Simulation summary

r2SCAN predicts that spinel Li₂MoO₄ has a B0 of 73 GPa.